{"formula": "triclinic YZr₃F₁₅", "sg": "P1̄", "xc": "hybrid DFT (HSE06)", "theoretical band gap with SOC [eV]": 8.11}
{"formula": "monoclinic AuRhTe₄", "sg": "C2/m", "xc": "hybrid DFT (HSE06)", "theoretical band gap with SOC [eV]": 0.00}
{"formula": "Na4Y3BiS8", "sg": "R-3m", "xc": "hybrid DFT (HSE06)", "theoretical band gap with SOC [eV]": 2.81}
{"formula": "cubic ScHfFeRu", "sg": "F4̄3m", "xc": "DFT (r2SCAN)", "theoretical band gap with SOC [eV]": 0.00}
{"formula": "Tl2PaWO6", "sg": "Fm-3m", "xc": "DFT (r2SCAN)", "theoretical band gap with SOC [eV]": 0.00}
{"formula": "SrEuAg2Sb2", "sg": "P-3m1", "xc": "r²SCAN+rVV10", "theoretical band gap with SOC [eV]": 0.00}
{"formula": "cubic MnCoRhSb", "sg": "F4̄3m", "xc": "DFT (r2SCAN)", "theoretical band gap with SOC [eV]": 0.00}
{"formula": "orthorhombic Hf₃Mn₂Si₃", "sg": "Cmcm", "xc": "DFT (r2SCAN)", "theoretical band gap with SOC [eV]": 0.00}